Formula; System; Method; Remark; Result
an isolated pair of neutral Rb and Xe atoms; lowest electronic state found, relative to the separate atoms; scalar-relativistic PBE0; not checked against measurements; "potential energy of interaction with the atoms 1.3 Å apart 95.46 eV; potential energy of interaction with the atoms 1.4 Å apart 69.90 eV; potential energy of interaction with the atoms 1.5 Å apart 51.93 eV; potential energy of interaction with the atoms 1.6 Å apart 38.57 eV; potential energy of interaction with the atoms 1.8 Å apart 21.48 eV; potential energy of interaction with the atoms 2 Å apart 11.97 eV"
loss of one H atom from adsorbed CH3CH2CH3 to the surface, forming CH3CH2CH2* and H*, on Al-terminated Al3Ti(110); -; harmonic transition-state theory on r2SCAN+rVV10//rev-vdW-DF2; the same calculation in rev-vdW-DF2 missed its lab check on barriers; "log10 of the forward rate constant in s⁻¹ at 200 °C -4.5; log10 of the forward rate constant in s⁻¹ at 300 °C -1.6; log10 of the forward rate constant in s⁻¹ at 400 °C 0.3; log10(k_rev/s⁻¹) at 300 °C, per site at unit coverages 3.7; log10 γ at 300 °C, γ = reaction probability per gas-surface collision -14.4"